| crystal | system | theory | length of the new Ge-H bond in the product (shorter of two) [Å] | length of the new Ge-H bond in the product (longer of two) [Å] |
|---|---|---|---|---|
| Ge(100)(2×1) with two H atoms per dimer (one on each Ge) | etch step (*Ge)2(*GeH)GeH + H2(g) → (*Ge)2GeH2 + *GeH2 (H2 breaking the Ge-Ge dimer bond), simulation cell of 1.28 nm² | r²SCAN+rVV10 | 1.53 | 1.53 |